Simulation summary

AlCr3 (Fm-3m) | PBEsol (remark: doubtful) | net spin moment: 0.70 μ_B/atom
KLiZnO2 (P3m1) | PBEsol | hole eff. mass (directional harmonic avg.): 1.157 m_e | VRH shear modulus G: 44.96 GPa | Hill-averaged Young's modulus: 112.9 GPa | elastic constant C11: 136.6 GPa | elastic constant C12: 50.40 GPa
TiIrCu2 (P4/nmm) | r²SCAN | formation energy per atom: -0.34 eV per atom
ordered GeS0.2Se0.2Te0.6 (Cm) | HSE06 | calculated energy gap: 0.83 eV
IrCoW (Imm2) | HSE06 (remark: doubtful: it relaxed to a cell whose proportions differ from the given one's by over 8%) | calculated energy gap: 0.00 eV
ordered Mg0.5Hg0.5Te (P-4m2), -1% biaxial strain in the (001) plane | PBEsol | average volume per atom: 33.7 A^3/atom
CuAgF6 (P312) | HSE06 (remark: doubtful: two programs disagree under PBEsol) | mean nearest-neighbor separation: 1.907 Å | minimum first-shell coordination distance d_min of F: 1.885 Å | largest F–ligand distance in the first coordination shell: 2.059 Å
OsRbF6 (R-3) | r2SCAN+SOC | net spin moment: 0.36 μ_B/atom
TlSb2O4Br (P4/mmm) | HSE06 | density: 7.580 g/cm³ | mean nearest-neighbor separation: 2.334 Å | lattice parameter a: 3.768 Å | cell parameter along the c axis: 9.133 Å | mean distance d_avg of the 8 nearest atoms from the Tl site: 2.357 Å
OsMn2C6As6 (P-31m) | PBEsol | formation energy per atom: 1.35 eV per atom
Rb2YbCl4 (I4/mmm) | PET-OMat-S (machine-learned potential) | K0: 19 GPa
Rb2LiSb (Cmcm) | HSE06 | calculated energy gap: 1.30 eV
ScCsGeBr3Cl3 (P1) | LAK | calculated smallest direct gap: 3.357 eV
NiTiSi2 (P4/nmm) | r2SCAN+SOC | average DOS within approximately ±0.2 eV of the Fermi level: 0.690 states/eV per atom
AlMgAu6 (Fm-3m) | r²SCAN | average DOS within approximately ±0.2 eV of the Fermi level: 0.294 states/eV per atom
AlGa2BP4 (Amm2), -4.5% uniaxial strain along [010] | PBEsol | calculated smallest direct gap: 0.672 eV
ordered Mg0.5Zn0.5SiP2 (I-4) | PBEsol (remark: without LO-TO splitting) | maximum zone-center phonon frequency (no LO-TO splitting): 478 cm⁻¹
PtBaP2 (P2/m) | HSE06 (remark: without LO-TO splitting) | maximum zone-center phonon frequency (no LO-TO splitting): 416 cm⁻¹
Li2HgSiSe4 (I-4) | OFR2 | average volume per atom: 23.8 A^3/atom
ordered Co2Ga0.5Al0.5Sn (Pmmm) | PBEsol | net spin moment: 0.31 μ_B/atom
GeZrSnO6 (Cm) | r²SCAN | average distance between Zr and its 6 nearest neighbours: 2.087 Å | average distance between Sn and its 6 nearest neighbours: 2.066 Å
AuPt6As (Fm-3m) | HISS | min. optical phonon freq. at Γ (imag. as negative): -134.2 cm⁻¹
Nb2SnSrO8 (C2/m) | r²SCAN (remark: doubtful) | electron effective mass: 2.87 m_e
Cu2LaMgGe2 (P-3m1) | SevenNet-l3i5 (machine-learned potential) | VRH shear modulus G: 29.33 GPa | Hill-averaged Young's modulus: 78.42 GPa | elastic constant C11: 133.8 GPa | elastic constant C12: 60.82 GPa | elastic constant C13: 55.89 GPa | elastic constant C33: 112.4 GPa
MgCdTe2 (R3m) | HSE06 | calculated smallest direct gap: 2.154 eV
NiPd5 (P4/mmm) | r²SCAN | net spin moment: 0.43 μ_B/atom
CaSbAsO6 (P312) | HSE06 | calculated energy gap: 5.09 eV
2H-ScCuO2 (P63/mmc), +2% uniaxial strain along [0001], other dimensions held | r²SCAN | uniaxial stress (tension positive): 7.508 GPa
Zn2BeMgTe4 (R3m) | PBEsol | min. optical phonon freq. at Γ (imag. as negative): 31.59 cm⁻¹ | mean electronic dielectric constant ε∞: 7.765 | polarization-averaged long-wavelength refractive index: 2.787
Mg3Ba3AsN2H3 (R3) | MACE-MPA-0 (machine-learned potential) | K0: 43 GPa
AlPt2Sc3 (Immm), -1% biaxial strain in the (001) plane | r²SCAN | largest Al–ligand distance in the first coordination shell: 3.140 Å | ε⊥ (normal to the (001) plane): 0.947 %
CoSnCl5F (P1) | HSE06 | lattice parameter a: 6.047 Å | unit-cell parameter b: 6.087 Å | cell parameter along the c axis: 6.403 Å | density: 3.515 g/cm³ | mean nearest-neighbor separation: 2.299 Å | minimum first-shell coordination distance d_min of Co: 2.099 Å